Calculated properties

vdW-DF3-opt2 gives NbSe2 (space group P63/mmc) an enthalpy of formation of -0.88 eV atom⁻¹.
r2SCAN+rVV10 gives the (20-1) facet of Ag2HgSe2SnTe2 (space group C2) (remark: perhaps lowered by a distortion) a γ_surf of 0.37 J/m².
r2SCAN+rVV10 predicts that Cu2S2SeSn (space group Cc) has a crystallographic density Dx of 5.20 g/cc, an E_hull (compound itself excluded from the hull) of 20 meV/atom and a crystal binding energy relative to isolated atoms of 3.83 eV atom⁻¹.
r2SCAN meta-GGA predicts that Sc3Bi2Te (space group C2/m) has an elongation of the crystal's equilibrium form of 1, an equilibrium morphology flatness of 1, a Wulff-shape surface energy Σγ_hkl A_hkl/ΣA_hkl of 0.436 J/m², a formation energy at a particle size of 5 nm of -0.893 eV atom⁻¹ and an equilibrium morphology sphericity of 0.81.
r2SCAN meta-GGA predicts that Al2Mn2Sb (space group C2/m) has a crystallographic density Dx of 5.43 g/cc, an E_hull (compound itself excluded from the hull) of 274 meV/atom, a crystal binding energy relative to isolated atoms of 3.26 eV atom⁻¹ and a Fermi-level density of states of 0.29 per eV per atom.
HSE06 hybrid DFT gives In3NO3 (space group R-3m) a computed E_gap of 1.41 eV.
r2SCAN meta-GGA predicts that CsF7Rb2Si (space group P4/mbm) has a bulk elastic modulus of 31 GPa.
the study of adsorption in HSE06+D4 (starting from r2SCAN+rVV10's structures) gives the (100) facet of O4Sn3 (space group P21/c) a CO adsorption energy (HSE06+D4) of -0.15 eV.
a fit to the RPA's screening (on r2SCAN's bands) gives Cd2HgO3 (space group C2/m) a screening parameter μ of 1.38 Å⁻¹.
r2SCAN meta-GGA gives a neutral Co-site vacancy in inverse Heusler CoMn2Si (space group F-43m) a change in net spin moment caused by a single vacancy of -3 μB.
an optimally tuned hybrid (PBE-based, with a spin-orbit correction) gives Cu2HfSe3 (space group Cc) a min. direct gap minus Eg (optimally tuned hybrid DFT) of 0.29 eV.
r2SCAN meta-GGA predicts that GeTi (space group P213) (no spin) has a computed E_gap of 0.00 eV.
r2SCAN meta-GGA gives ordered Sc1.5Al0.5N (space group P63/mmc) a crystallographic density Dx of 3.62 g/cc, an E_hull (compound itself excluded from the hull) of 59 meV/atom, a crystal binding energy relative to isolated atoms of 5.78 eV atom⁻¹ and a Fermi-level density of states of 0.35 per eV per atom.
r2SCAN+U gives CuO5Ti2 (space group C2/c) a mean atomic volume of 10.6 A^3/atom.
r2SCAN meta-GGA gives Nb7B6C3 (space group Cmmm) an elongation of the crystal's equilibrium form of 1.04, an equilibrium morphology flatness of 1.11, a Wulff-shape surface energy Σγ_hkl A_hkl/ΣA_hkl of 2.125 J/m², a formation energy at a particle size of 5 nm of -0.572 eV atom⁻¹ and an equilibrium morphology sphericity of 0.85.
DFT (PBEsol) predicts that MoPt3Si4 (space group Pnma) has an enthalpy of formation of -0.71 eV atom⁻¹.